According to r2SCAN+rVV10, Cu<sub>3</sub>AgPO<sub>2</sub> in P3m1 has a formation energy per atom of -0.6 eV/atom.
At the r2SCAN+rVV10 level, PtGaTaTe<sub>5</sub> in P31m shows a mass density of 8.17 g/cc, an E<sub>compound</sub> − E<sub>competing</sub> phases of 52 meV per atom, a cohesive energy of 4.13 eV/atom and a total density of states (TDOS) at E<sub>F</sub> of 0.17 per eV per atom.
According to r2SCAN+rVV10, RhSe<sub>2</sub> (rhodium diselenide) in Pnnm has a formation energy per atom of -0.5 eV/atom.
At the r2SCAN+rVV10 level, In<sub>13</sub>P<sub>11</sub>S<sub>3</sub> in P3 shows a volume per atom of 26 A^3/atom.